Calculated properties

| formula | space group | case | method | remark | result |
|---|---|---|---|---|---|
| HfZrGe2O8 | I-4 | - | PBEsol | doubtful | hole eff. mass (directional harmonic avg.) 1.420 m_e |
| AgGaSe2O8 | C2/m | - | HSE06 | doubtful | hole eff. mass (directional harmonic avg.) 3.677 m_e |
| BaSrAl2Ga2O8 | P-3 | - | r²SCAN+D4 | doubtful | hole eff. mass (directional harmonic avg.) 2.323 m_e |
| half-Heusler HfPtGe | F-43m | - | mTASK | - | hole eff. mass (directional harmonic avg.) 0.272 m_e |
| BaMgPH | P6_3mc | - | TASK | - | hole eff. mass (directional harmonic avg.) 0.707 m_e |
| Cs2K2Cd4AsP3 | Cm | - | HISS | - | hole eff. mass (directional harmonic avg.) 0.174 m_e; mixing energy relative to CsKCd2P2 and CsKCd2As2 in the P-3m1 structure 2.275 meV atom⁻¹ |
| Pb3Zn2Te5 | R3m | - | MS-PBEl | - | hole eff. mass (directional harmonic avg.) 0.539 m_e |
| CsSnH2Br | Cm | - | r2SCAN | - | hole eff. mass (directional harmonic avg.) 0.840 m_e |
| GaAlN2 | P3m1 | at 3 GPa | PBEsol | - | hole eff. mass (directional harmonic avg.) 0.696 m_e |
| Ca4PAsI2 | P2/m | - | HISS+SOC | - | hole eff. mass (directional harmonic avg.) 0.632 m_e |
| TiSi3C4 | Amm2 | - | LDA | doubtful | hole eff. mass (directional harmonic avg.) 1.979 m_e |
| InGaTe2S | Cm | - | r²SCAN+D3(BJ) | - | hole eff. mass (directional harmonic avg.) 0.395 m_e; Γ-point frequency of the computational cell's topmost phonon branch 319.8 cm^-1; mixing energy relative to InGaTe3 and InGaS3 in the Cmc21 structure 61.23 meV atom⁻¹ |